DFT (r2SCAN) run on CsBe2SbF8 (space group P-3) finished: quadrupole coupling eQV_zz of ¹²¹Sb = 1.26 mm/s